Calculated properties

| Formula | System | Functional | Remark | Core-level Hf 4f7/2 binding energy (from the vacuum level of the adsorbate-free surface, calibrated to one measured line) [eV] |
|---|---|---|---|---|
| amorphous HfO2 with 6.7 OH per nm² | surface Hf atom (bonded to 6 O, and to Cl of the adsorbate; 1.4 Å below the adsorbate-free surface's top heavy atom) beside intact adsorbed NbCl5, coverage 0.84 per nm² | PBEsol ΔSCF on r2SCAN+rVV10 geometries | its lab check passed, but had no case like this; one small patch, and a learned potential made the glass; its calibration, in a metal, may not carry over; a bond of the surface opens; less sure for a transition metal in a compound | 20.85 |